Calculations on neutral antisite aluminum on the iron sublattice (Al(Fe)) (next to 8 Fe) in D03 AlFe3 (32-atom cell, Al-rich growth conditions) with r2SCAN+rVV10 (remark: doubtful: it includes the strain energy of another functional's geometry) yield a ΔEf of 0.0 eV. Calculations on a neutral O vacancy (site 2 of 2) in La2Hf3O9 in I23 (28-atom cell, from the pure elements) with r2SCAN meta-GGA yield a ΔEf of 6.0 eV.